With r2SCAN with semicore states, we obtain for an O atom (bonded to 2 Ga and 1 Zn at 1.80 to 1.98 Å) in amorphous In-Ga-Zn-O (In:Ga:Zn = 1:4:1) (non-defective cell, melt-quench realization 3) (remark: such values missed their lab check; a learned potential made the glass) a ¹⁷O quadrupole coupling constant (C_Q) of -4.89 MHz.
With HSE, we obtain for Zn on Al's site next to Zr on Al's site in α-Al2O3 [R-3c] (charge +1, spin 1/2, about C1 symmetry, nucleus: Al with 6 O at 1.85 to 1.96 Å, 1.93 Å from the atom with the most spin) (remark: the isotropic part lacks core polarization) a ²⁷Al principal hyperfine constant A_ii (smallest in magnitude) of -12.8 MHz, an aluminum-27 A-tensor principal value ranked second by magnitude of -15.4 MHz and a ²⁷Al principal hyperfine constant A_ii (largest in magnitude) of -15.5 MHz.
With r2SCAN+rVV10, we obtain for the band of the bend of OH bonded to Si (mixed with the Si-O stretch of OH bonded to Si; motion of the slab's own bonds; one mode per cell) at the reacting site before the step O-H* + InMe3 → O-InMe2* + CH4 on α-cristobalite SiO2(101) with 4.9 single silanols per nm² (1.6 nm² cell) (remark: such values missed their lab check in r2SCAN+rVV10) a vibrational frequency in the harmonic approximation of 983 cm⁻¹.
With ωB97M-V/SMD//B3LYP-D4, we obtain for neutral Si–O bond hydrolysis in SiF₃–OSi(OH)F₂ (SiO₂ cluster model) in water (model with 3 extra explicit waters, reacting associatively in pure water) (remark: this method missed its lab check) a G(product complex) − G(separated reactants) at 25 °C of -0.1 kJ mol⁻¹.
With r²SCAN, we obtain for an O atom (bonded to 3 In and 1 Ga; to 2 In and 2 Ga without the defect; 4.00 Å from the defect) at an O vacancy with one H 3.2 Å away (charge -1; as H on metal; the missing O was bonded to 1 In and 2 Ga; the metals nearest to the vacant site are In at 1.7 Å, Ga at 1.7 Å, Ga at 2.2 Å, Ga at 2.6 Å and Ga at 3.5 Å) in amorphous In-Ga oxide (In:Ga = 1:1) (remark: not checked against measurements; a learned potential made the glass; metals trap two of the electrons, and in HSE06 such forms are almost never as stable as charge +1; includes a lasting rearrangement of the glass; without the cell's charged background, about 0.2 eV higher per unit of positive charge; with the core hole its sign may differ) an initial-state O 1s core-level binding energy shift relative to the O average in the defect-free film of -0.30 eV and an initial-state ΔBE(O 1s) vs. the same atom without the defect of -0.44 eV.
Calculations on interstitial Al in ZrSi2 [Cmcm] with r²SCAN (remark: not checked against measurements) yield a dissolution energy of Al, referenced to bulk Al of 2.48 eV.
Calculations on the reaction Hf* + F* + Sn(acac)2(g) → Hf(acac)* + SnF(acac)(g) at a top Hf atom (originally bonded to 6 F) on amorphous HfOF₂ (in-plane supercell area: 1.39 nm2) with ωB97M-V//r2SCAN+rVV10 (remark: not checked against measurements; one site of one small amorphous model) yield a reaction energy of the ligand's uptake of -0.89 eV.
With r²SCAN, we obtain for a substitutional Lu impurity at the Hf site adjacent to a substitutional Lu impurity at the Hf site in baddeleyite-type hafnium dioxide (total magnetization (μB): 1 for q = -1, 0 for q = -2, metastable minimum for q = -1) (remark: one charge is never the lowest (negative U); the pair isn't bound at some charges; the host also self-traps holes; such energies were too low in their lab check) an E_abs for hole photoemission to the valence band from q = -1 (vertical) of 0.61 eV.
Calculations on ZrO₂ (polar orthorhombic Pca2₁) doped with In on 6.25% of the cation sublattice and charge-balanced by vacancies on 1.56% of O sites (biaxially strained (-2%) (001) film, single Zr₃₀In₂O₆₃ SQS, coherent polarization reversal, O-crossing path through Pbcm (cation planes traversed)) with r2SCAN+rVV10 (remark: not checked against measurements) yield an activation barrier for ferroelectric switching of 132.2 meV per formula unit, an energy difference between the reversed and initial states at fixed dopant positions of 10.0 meV per formula unit and a ½ΔP on switching, c-axis component of 65.9 μC/cm2.
With binary-encounter-Bethe (BEB) theory on G0W0 levels//ωB97X-D3(BJ), we obtain for gaseous RuMeF2 (name: difluoro(methyl)ruthenium) (remark: not checked against measurements) an electron-impact ionisation rate coefficient for Maxwellian electrons at kT = 2 eV of 1.8e-16 m³/s, an electron-impact ionisation rate coefficient for Maxwellian electrons at kT = 3 eV of 1.6e-15 m³/s, an electron-impact ionisation rate coefficient for Maxwellian electrons at kT = 5 eV of 1.2e-14 m³/s and an electron-impact ionisation rate coefficient for Maxwellian electrons at kT = 10 eV of 6.7e-14 m³/s.
Calculations on AlI₃* → AlI₂* + I* on Cl-precovered Al/Sc-terminated Al₃Sc(111) (8.6 Cl/nm²) (periodic surface cell of 1.16 square nanometres) with optB88-vdW//rev-vdW-DF2 (remark: the same calculation in rev-vdW-DF2 missed its lab check on clean surfaces' barriers; the saddle has no imaginary mode on a rigid slab) yield an energy barrier for the surface reaction from the adsorbed initial state of 1.03 eV.
With harmonic transition-state theory on optB88-vdW//rev-vdW-DF2, we obtain for the elementary step CF₃C(O)O* + * → CF₂C(O)O* + F* on Rh(100) (remark: the same calculation in rev-vdW-DF2 missed its lab check on barriers) a log10 k_fwd (s⁻¹) at 200 °C of 1.5, a log10 k_fwd (s⁻¹) at 300 °C of 3.5, a log10 k_fwd (s⁻¹) at 400 °C of 4.9 and a log10 of the reverse reaction rate per site in s⁻¹ at unit coverages and 300 °C of 1.3.
With RPBE, we obtain for Ag at the coherent interface of Ir(111) with Ru(0001) (one solute atom per 0.77 nm², matched at 1:1 surface cells, rotated by 0°, Ru strained by 0.5% and 0.5%) (remark: the same calculation in r2SCAN missed its lab check; an idealized interface, with no sites tried inside the Ru; the conductor would break within itself first) a Rice-Wang ΔW_sep per solute, solute retained on the cleaved Ru surface (< 0 embrittling) of -1.56 eV.
With r2SCAN+rVV10, we obtain for Zn dopant at the coincidence-site-lattice interface between Mo(110) and two stacked graphene sheets (a single solute atom per 1.12 nm², 16:22 in-plane cell ratio, misoriented by 6.2°, graphene strained -0.1%/-2.6%) (remark: not checked against measurements; an idealized interface, with no sites tried inside the graphene) an E_seg,min (from a bulk Mo substitutional site, negative if bound) of -1.02 eV.
Calculations on Heᵢ migration in Ru₂Al₃ [I4/mmm, no. 139] (at the highest-energy saddle point for 3D diffusion, He coordinated by 2 Ru and 2 Al) with r²SCAN yield a shortest helium-ruthenium distance of 1.75 Å, a shortest helium-aluminum distance of 2.04 Å, a shortest distance from He to any Ru site of the undistorted host lattice of 1.60 Å and a He hop length of 1.51 Å.
Calculations on the reaction Co(iPr-amd)2(g) + 2 SiH2Cl2(g) → CoSi2(s) + 2 CH3CH(CH3)NCCH2(g) + 2 CH3CN(g) + C2H4(g) + 3 H2(g) + 4 HCl(g) (iPr-amd: N,N'-diisopropylacetamidinate) with ωB97M(2) with measured sublimation enthalpies and rev-vdW-DF2's formation energy of the solid (remark: the same calculation in ωB97M-V missed its lab check) yield a ΔH_rxn(298 K) of 7.53 eV.
With BEEF-vdW on rescaled rev-vdW-DF2 geometries, we obtain for subsurface interstitial H under the Mo/Si-terminated tetragonal MoSi2(110) surface (1.9 H atoms/nm², most stable site 2.15 to 4.3 Å deep) (remark: the same calculation in rev-vdW-DF2 missed its lab check on pure metals) an absorption energy of H relative to ½ H₂(g) (negative = exothermic) of 1.19 eV and an energy with respect to surface-adsorbed H of 1.31 eV.
Calculations on Ti at the Σ19 (331)[11̄0] symmetric-tilt GB of fcc Al (substitutional solute on the Al site, 1.15 atoms nm⁻²) with r2SCAN + Landauer transport (remark: this method missed its lab check on pure metals' clean boundaries; may not be converged) yield an excess specific resistance relative to the clean boundary of 0.096 fΩ m², a Sharvin-corrected specific resistance of 0.470 fΩ m², a mean probability of electron backscattering at the interface of 39.2 % and a ballistic Landauer conductance per unit area of 0.8344 ×10¹⁵ S/m².
Calculations on a substitutional Be impurity at the B site adjacent to a substitutional Be impurity at the B site in hexagonal boron nitride (at the measured lattice, charge 0, spin 1, about C1 symmetry, nucleus: N with 2 B at 1.42 to 1.43 Å and 1 Be at 1.60 Å, 2.54 Å from the atom with the most spin) with PBEsol on HSE06 geometries yield an a_iso(¹⁴N) of 7.85 MHz, a dipolar hyperfine coupling T of ¹⁴N (A∥ = A_iso + 2T) of 4.94 MHz, a C_Q(¹⁴N) of -1.35 MHz and a ∫(ρ↑ − ρ↓) dV over the atom's Voronoi cell of 0.193 electrons.
Calculations on Hf₀.₅Zr₀.₅O₂ (polar orthorhombic Pca2₁) doped with Sr on 3.12% of the cation sublattice and charge-balanced by vacancies on 1.56% of O sites (biaxially strained (-3%) (111) film, single Zr₁₆Hf₁₅SrO₆₃ SQS, coherent polarization reversal, O-crossing path through Pbcm (cation planes traversed)) with HSE06 on r2SCAN+rVV10 geometries yield a calculated band gap E_g (at the transition state) of 5.01 eV.
With HSE06 on r2SCAN geometries, we obtain for a Ga atom (bonded to 4 O; 3.94 Å from the defect) at interstitial H (charge -1; as a hydroxyl; nearest metals Ga at 2.4 Å, Zn at 2.5 Å, Zn at 2.7 Å, Ga at 3.2 Å and Ga at 3.2 Å) in amorphous ternary oxide containing gallium and zinc in a mole ratio of 2 to 1 (remark: such values missed their lab check; a learned potential made the glass; metals trap two of the electrons) a C_Q(⁷¹Ga) of 19.0 MHz.
Calculations on an N atom (bonded to 5 Ti at 2.05 to 2.15 Å and 1 Al at 2.32 Å; bonded to the added Al; in the electrode's outer plane) at Al on Zr's site (2.4 Å into the monoclinic ZrO2(010) from the electrode's outer plane) in a stack of monoclinic ZrO2(010) between TiN(001) electrodes with LAK ΔSCF on r2SCAN geometries (remark: atoms' shifts narrowly missed their lab check; one small model of the interface; the stack has a lower, rebuilt form; includes a wider rearrangement of the stack; the stack's own moments are left out) yield a N 1s core-level shift (CLS) referenced to the same atom in the defect-free cell of -0.20 eV.
With r2SCAN with HSE06 band edges, we obtain for a substitutional Zn impurity at the Dy site in bixbyite dysprosium(III) oxide (Wyckoff 8a site with 6 O neighbours, mean distance 2.28 Å, under the most favourable growth conditions, Δμ_Zn = -2.18 eV and Δμ_Dy = -7.83 eV relative to the elemental phases) (remark: a lower state may be missing; the guest's 4f shell is frozen; not checked against measurements) a defect formation energy at the valence band maximum (q = -1) of 3.92 eV, a defect formation energy at the valence band maximum (q = -3) of 14.70 eV and a ΔH_f (E_F = E_VBM + E_g/2) of 1.19 eV.
With PBE0-D3(BJ)//ωB97X-D3(BJ), we obtain for the gas-phase oxidative addition CuCp + SiH2Cl2 → CuH(SiHCl2)Cp (remark: the same calculation in ωB97M-V missed its lab check on activation energies; part of the path wasn't followed, so the barrier may be higher) an enthalpy of the triplet-path transition state relative to the isolated reactants at 298 K of 138.1 kJ mol⁻¹.